{"formula": "Hf3GeO8", "sg": "I-42m", "case": "In substituting for Hf (8-fold site), 1 in 12", "xc": "DFT-HSE06", "remark": "doubtful: it includes the strain energy of another functional's geometry", "substitution energy E_sub [eV]": 9.54}
{"formula": "C2SiTa", "sg": "Cm, #8", "case": "Ga incorporated on the Si sublattice (site 1 of 2), 1 in every 12 substituted", "xc": "HISS", "remark": "doubtful: the cell isn't fully relaxed", "N(E) within ~0.4 eV of EF [states/eV per atom]": 0.232}